First-principles data

compound  symmetry  system  theory  remark  result
amorphous MoO3 with 4.1 OH per nm² (a model of molybdenum's native oxide)  -  HfCl4 adsorbed on a full inhibitor layer of butanethiol (bound by BuSH + OH* → C4H9S* + H2O; 4.1 per nm²), 1.46 nm² cell, gas at 10 Pa  transition-state theory on optB88-vdW//r2SCAN+rVV10  not checked against measurements; one patch of a glass that a learned potential made; with estimated vibrations  log10(equilibrium coverage) of the molecularly adsorbed species at 250 °C, as a fraction of sites and with reactions neglected -7.1
unpassivated clean InAs(110) surface  -  reaction Zn (adatom) + In (top layer) → Zn (top layer) + In (adatom) (an adatom's exchange into the top layer), 1.57 nm² cell  RPBE//r2SCAN+rVV10  not checked against measurements  E$_{act}$ 0.92 eV; reverse reaction barrier 1.24 eV
CHC(CF$_3$)O on the (211) surface of rhodium  -  -  rev-vdW-DF2  this method missed its lab check  energy of formation from CH$_4$(g), H$_2$O(g), HF(g) and H$_2$(g) 4.57 eV
gas-phase dissociation HfCl2(OiPr)⁺ → HfCl(OiPr)⁺ + Cl  -  -  ωB97M-V//ωB97X-D3(BJ)  not checked against measurements  energy change on dissociation at 0 K 4.89 eV
SiI2N(C(CH3)(NCH3))(CH3) adsorbed on Sc/Si-terminated ScSi(010) (axes c < a < b)  -  -  rev-vdW-DF2  the program warned about an electronic state; some starts fell apart, so it may be short-lived  net adsorbate charge (Bader partitioning of the electron density) -1.84 e; work function shift on adsorption at 1 adsorbate per 1.16 nm² 0.48 eV; highest harmonic wavenumber of the adsorbate 2995 cm-1
a-InGaZnO$_4$ at a low density of 4.75 g/cm³  -  O atom (bonded to 2 In and 1 Ga; to 3 In and 1 Ga without the defect; 3.29 Å from the defect) at an O vacancy holding one H (charge +1; as H on metal; the missing O was bonded to 2 In, 1 Ga and 1 Zn; nearest metals Zn at 2.1 Å, Ga at 2.2 Å, In at 2.6 Å, In at 2.7 Å and Ga at 3.3 Å)  LAK on r2SCAN geometries  such values missed their lab check; a learned potential made the glass  NQCC C_Q for ¹⁷O 2.16 MHz
adsorbate-free Ru (0001) facet  -  surface Ru atom (bonded to 9 Ru, and to C of the adsorbate; 0.1 Å above the adsorbate-free surface's top heavy atom; one of 2 alike) beside reacted RuCpEt(CO)2 (split into C8H10ORu (on Ru) and CO (on Ru)), coverage 0.99 per nm²  r2SCAN ΔSCF on r2SCAN+rVV10 geometries  its lab check passed, but had no case like this; other products may be lower  E$_B$(Ru 3d5/2) (E$_F$ = 0, calibrated to one experimental line) 279.58 eV; Ru 3d5/2 binding energy shift relative to the substrate peak -0.41 eV; initial-state term of ΔE$_B$(Ru 3d5/2) relative to the substrate line -0.37 eV; ΔBE_final(Ru 3d5/2) vs. substrate peak -0.04 eV
amorphous Al2O3 with 7.2 OH per nm²  -  reaction O-[C4H12NSi]* + WF6 → O-WF5* + [C4H12NSi]F at a full inhibitor layer of bis(dimethylamino)dimethylsilane (bound by SiMe2(NMe2)2 + H* → SiC4H12N* + C2H7N; 1.8 per nm²), less one molecule per cell,, 1.11 nm² cell, gas at 10 Pa  transition-state theory on HSE06-D3(BJ)//r2SCAN+rVV10  not checked against measurements; an unconfirmed saddle; one patch of a glass that a learned potential made; other bonds change too; the slab has a lower form; with estimated vibrations  log k (base 10, k in s⁻¹) for the surface reaction from the adsorbed state at 400 °C 5.5
amorphous indium gallium zinc oxide with an atomic ratio of In:Ga:Zn = 1:3:6  -  O atom (bonded to 1 In, 1 Ga and 2 Zn; 2.69 Å from the defect) at an O vacancy holding two H (charge +2; as one H on metal and a hydroxyl; the missing O was bonded to 1 In, 1 Ga and 2 Zn; nearest metals Ga at 1.9 Å, Zn at 2.0 Å, Zn at 2.2 Å, In at 3.1 Å and Ga at 3.5 Å)  LAK on r2SCAN geometries  such values missed their lab check; a learned potential made the glass  NQCC C_Q for ¹⁷O -2.88 MHz
am-HfO$_2$ with 6.7 F per nm² of surface  -  reaction Hf* + 4 F* + 2 CH3OH(g) → Hf vacancy + HfF2(OCH3)2(g) + 2 HF(g) at a top Hf atom (originally bonded to 5 F and 1 O), 1.19 nm² cell  r2SCAN+rVV10  this method missed its lab check on which materials etch; one patch of a glass that a learned potential made; the surface is metastable, as it has a lower form  energy of the overall reaction per atom removed 5.12 eV
gas-phase reaction TaBr$_5$ + N$_2$H$_4$ → Ta(NH$_2$NH)Br$_4$ + HBr  -  -  ωB97M-V//ωB97X-D3(BJ)  this method missed its lab check on activation energies  enthalpy change at 298 K from the separated reactants to the singlet activated complex of step 1 of 2 -30.6 kJ/mol
bixbyite In$_2$O$_3$  -  aluminum–hydrogen defect pair (Al$_\text{In}$–H$_\text{i}$), charge +1, C1 symmetry, local vibrational mode: the 4th highest of 4, in a phonon gap  r²SCAN  -  fractional contribution of the defect's aluminum atom to the kinetic energy of the mode 0.18; normalized kinetic energy distribution (KED) weight in the mode for a neighboring O atom 1.90 Å away from the defect's Al 0.14; fraction of the mode's kinetic energy on an O atom 1.99 Å from the defect's Al (largest fraction among 3 such atoms) 0.08; normalized kinetic energy distribution (KED) weight in the mode for a neighboring O atom 1.95 Å away from the defect's Al 0.06; mode KE fraction on one nearby O 0.05; fractional contribution to the mode's kinetic energy from the 2nd largest contributor of 3 oxygen atoms 1.99 Å from the defect's aluminum 0.04
amorphous In-Ga-Zn oxide (In:Ga:Zn = 5:1:6)  -  O atom (bonded to 1 In and 3 Zn; 3.46 Å from the defect) at an O vacancy holding one H (charge -1; as H on metal; the missing O was bonded to 2 In and 2 Zn; nearest metals Zn at 1.8 Å, In at 2.0 Å, Zn at 2.3 Å, In at 2.7 Å and In at 3.7 Å)  r²SCAN  such values missed their lab check; a learned potential made the glass; it may ionize in a larger cell; metals trap two of the electrons, and in HSE06 such forms are almost never as stable as charge +1  NQCC C_Q for ¹⁷O 3.07 MHz; quadrupolar asymmetry parameter η$_Q$ 0.48
contact between (111)-oriented fcc Cu and (0001)-oriented hcp Ru with an interlayer of 6.8 N atoms per nm²  -  listed from the bottom up, matched at 13:12 surface cells, strained by up to 1.4%, each crystal's close-packed rows turned from the last one's by 16°  PBEsol + Landauer transport  the same calculation in r2SCAN missed its lab check on sharp joins of pure metals; an idealized interface  RA product 1.12 fΩ m²; mean probability of electron backscattering into the lower Cu for incidence from that side 51.5 %; average electron reflection coefficient, incident from the top Ru 68.7 %; G/A (Landauer) 0.5382 ×10¹⁵ S/m²
dipolar dissociation (DD) channel e + C$_3$F$_6$ → F⁻ + [CF$_3$CCF$_2$]⁺ + e (gas phase, rearranged cation)  -  parent molecule: hexafluoropropene  r2SCAN-D4//ωB97X-D3(BJ)  not checked against measurements  minimum energy thermochemically required for the reaction at 0 K 9.30 eV
amorphous SiO2 with 4.1 OH per nm²  -  (benzene)(1,3-cyclohexadiene)ruthenium adsorbed on a full inhibitor layer of acetic acid (bound by AcOH + OH* → C2H3O2* + H2O; 3.4 per nm²), 1.45 nm² cell  transition-state theory on r2SCAN+rVV10  not checked against measurements; one patch of a glass that a learned potential made; the slab has a lower form; with estimated vibrations  Arrhenius activation energy for molecular desorption (250 °C) 0.63 eV; log10 of the pre-exponential factor for molecular desorption in s⁻¹ at 250 °C 17.9; log10 k$_{des}$ (k$_{des}$ in s⁻¹) for desorption of the intact molecule at 150 °C 10.4; log10 k$_{des}$ (k$_{des}$ in s⁻¹) for desorption of the intact molecule at 250 °C 11.8; log10 k$_{des}$ (k$_{des}$ in s⁻¹) for desorption of the intact molecule at 350 °C 12.8
CMo  P$\bar{6}$m2  hydrogen interstitial defect, most stable site, H next to 3 Mo and 6 C, H taken from H2 gas  r2SCAN+rVV10 on rescaled r2SCAN geometries  not checked against measurements  dissolution energy neglecting zero-point vibrations 0.53 eV; ZPE-corrected solution energy (ZPE from r2SCAN) 0.67 eV
one W atom on substrate-free graphene with a complex of one C vacancy and 3 N substitutionals on its rim sites  -  -  RPBE on r2SCAN+rVV10 geometries  the same calculation in r2SCAN+rVV10 missed its lab check; a lower state that displaces an atom of the sheet isn't counted  E$_b$ at the lowest-energy site, relative to the free atom (positive = bound) 5.33 eV; energy at the global minimum site vs. adatom on the pristine sheet -5.27 eV
vacancy-compensated Gd-doped Pca2₁ ZrO$_2$, Gd on 6.25% of cation sites and vacancies on 1.56% of O sites  -  (001) film at -2% biaxial strain, one quasi-random Zr30Gd2O63 cell  r2SCAN+rVV10  -  mean Born charge of gadolinium 4.08 e; mean Born charge of zirconium 5.36 e; mean Born charge of oxygen -2.68 e
polar orthorhombic ZrO$_2$ (space group Pca2_1) with 3.12% of the cations replaced by In and 3.12% by Ta  -  stress-free, one quasi-random Zr30InTaO64 cell, uniform polarization reversal through the tetragonal structure  r2SCAN+rVV10  -  mean anion displacement between the two polarization states, relative to the cations 0.574 Å; average dynamical charge per anion along the switching path -1.97 e
amorphous Ga2O3  -  O atom (bonded to 3 Ga; 2.42 Å from the defect) at an O vacancy holding one H (charge -1; as H on metal; the missing O was bonded to 3 Ga; nearest metals Ga at 1.3 Å, Ga at 1.6 Å, Ga at 2.6 Å, Ga at 3.5 Å and Ga at 3.5 Å)  HSE06 on r2SCAN geometries  such values missed their lab check; a learned potential made the glass; metals trap two of the electrons, and in HSE06 such forms are almost never as stable as charge +1  NQCC C_Q for ¹⁷O 6.18 MHz
gas-phase reaction Si5H12 + HF → Si(SiH3)3F + SiH4  -  -  transition-state theory on ωB97M(2)//PBE0-D3(BJ)  not checked against measurements; the barrier from the reactants' complex may be much higher  log10 k$_{eff}$ (s⁻¹) per molecule at 100 Pa co-reactant pressure and 200 °C -15.3; log10 k$_{eff}$ (s⁻¹) per molecule at 100 Pa co-reactant pressure and 300 °C -11.9; log10 k$_{eff}$ (s⁻¹) per molecule at 100 Pa co-reactant pressure and 400 °C -9.4
amorphous indium gallium zinc oxide with an atomic ratio of In:Ga:Zn = 2:3:1  -  Zn atom (bonded to 4 O; 3.88 Å from the defect) at interstitial H (charge -1; as H on metal; nearest metals Ga at 1.5 Å, Ga at 1.9 Å, Ga at 3.1 Å, Ga at 3.6 Å and In at 3.8 Å)  r²SCAN  such values missed their lab check; a learned potential made the glass; usually not the lowest form at this charge; includes a lasting rearrangement of the glass  ⁶⁷Zn NMR quadrupolar coupling parameter C_Q 23.5 MHz; quadrupolar asymmetry parameter η$_Q$ 0.24
Hf(NH3)CpCl2 adsorbed on Hf/N-terminated HfN(100)  -  -  rev-vdW-DF2  the program warned about an electronic state; some starts fell apart, so it may be short-lived  d$_{min}$(Hf–N), adsorbate Hf to surface N 2.29 Å; nearest-neighbour distance from adsorbate Hf to surface Hf 3.17 Å; d$_{min}$(C–Hf), adsorbate C to surface Hf 2.74 Å; d$_{min}$(Cl–Hf), adsorbate Cl to surface Hf 2.53 Å; longest hafnium-carbon bond length in the adsorbate 2.55 Å; max. C-C bond length (adsorbate) 1.45 Å